DD-RSH-CAM gives a Nb-on-Si substitution (NbSi) in Si2CN4 [Aea2] a nearest-neighbor Nb-N distance (charge state -2) of 1.89 angstrom, a Nb displacement from the ideal lattice site, charge state -2 of 0.77 angstrom, a nearest-neighbor Nb-N distance (charge state -3) of 2.03 angstrom and a Nb displacement from the ideal lattice site, charge state -3 of 0.33 angstrom.